Ru5Ir (Cm) was studied in DFT-r2SCAN, where its imaginary dielectric function ε2 (interband only) at 3 eV equals 33 and its imaginary dielectric function ε2 (interband only) at 5 eV equals 9.2. Within DFT-r2SCAN, Zr5FeRu4 (P4/mmm, no. 123) is found to have a Zr 4d partial density of states at the Fermi level per eV per Zr atom of 0.25, a Fe 3d partial density of states at the Fermi level per eV per Fe atom of 0.33 and a Ru 4d partial density of states at the Fermi level per eV per Ru atom of 0.18. Mg5Pt6Ga (Immm, no. 71) was studied in DFT-r2SCAN, where its V/N equals 15.3 Å^3/atom. Within DFT-HSE06, Rb3SmY2S6 (C2/m, no. 12) (remark: 4f levels left out) is found to have a calculated VBM–CBM gap of 3.22 eV. Ta2AlB6 (P6/mmm, no. 191) was studied in DFT-r2SCAN, where its K0 equals 275 GPa. AgIn3As2Te2 (P-4m2, no. 115) was studied in r²SCAN+rVV10, where its average atomic basin volume of silver from Bader analysis equals 25.0 Å3, its average atomic basin volume of indium from Bader analysis equals 24.0 Å3, its average atomic basin volume of arsenic from Bader analysis equals 33.4 Å3 and its average atomic basin volume of tellurium from Bader analysis equals 40.7 Å3. C13H10Br2FNO (P-1, no. 2) was studied in r²SCAN with spin–orbit coupling, where its r2SCAN band gap with spin-orbit coupling equals 2.36 eV. Within r²SCAN+U, CrO(PO4) (Cc) is found to have a magnetic moment per atom of 0.00 μ_B/atom. Within DFT-r2SCAN, YZr2Ni (P4mm, no. 99) is found to have a real part of the dielectric function at 633 nm of -5.3 and an imaginary permittivity ε″ at 633 nm of 21. NaLiUF6 (P4_2nm, no. 102) was studied in r²SCAN+U, where its nearest-neighbour bond length d(Li–F) equals 2.04 Å, its nearest-neighbour bond length d(U–F) equals 2.19 Å and its nearest-neighbour bond length d(Na–F) equals 2.23 Å. Ba4PbTi3O12 (Im-3m, no. 229) was studied in DFT-HSE06, where its calculated band-gap energy (incl. SOC) equals 2.95 eV. Within r²SCAN+U+rVV10, NaMnInCl4 (P2_1/m, no. 11) is found to have an electron effective mass m* of 1.20 mₑ. ZrMoAl (Amm2) was studied in DFT-r2SCAN, where its CIELAB lightness equals 81, its redness (a*) equals 2, its colour coordinate b* equals 2 and its CIE 1976 a,b chroma equals 2. Within r²SCAN+rVV10 shifted to the HSE06 gap, Tl2HfI6 (R-3, no. 148) is found to have a long-wavelength index of refraction of 2.34, a high-frequency dielectric constant ε∞ of 5.49, an index of refraction at 589 nm of 2.54, an optical birefringence (λ → ∞) of 0.089, a Δn at 589 nm of 0.126 and an Abbe number of 7.8. Within DFT-r2SCAN, Sr2AuIn6 (P-3m1) is found to have a nearest-neighbour bond length d(Au–In) of 2.87 Å and a nearest-neighbour bond length d(Sr–In) of 3.49 Å. Within r²SCAN+rVV10, BaCuScSe3 (P2_1/m, no. 11) is found to have a rate of change of the band gap with pressure of -19.8 meV/GPa, a calculated ∂Eg/∂(ln V) of 1.04 eV, a calculated change in the smallest direct energy gap per unit volumetric strain of 0.47 eV and a modulus of hydrostatic compression of 52.8 GPa.